formula & symmetry & system & functional & remark & result \\
\hline
SiC & P63mc & interstitial N at the C core of the Frank partial of vacancy type, 4H polytype, Burgers vector 1/4[0001], line along ⟨11-20⟩, fault plane (0001), lowest core structure found, one defect per 12.3 Å of line & HSE06 on r²SCAN geometries & not checked against measurements & transition level above the bulk valence band (+1/0, in the bulk) 0.92 eV; transition level above the bulk valence band (0/-1, in the bulk) 2.03 eV \\
AlN & P6_3mc, No. 186 & As substituting for N at a mixed (a+c) threading dislocation, Burgers vector b = 1/3⟨11-23⟩, ξ ∥ [0001], glide plane (1-100), most stable core structure found, defect spacing of 10.0 Å along the dislocation line & HSE06 on r²SCAN geometries & not checked against measurements & transition level above the bulk valence band (+2/+1, in the bulk) 0.50 eV; transition level above the bulk valence band (+1/0, in the bulk) 1.20 eV \\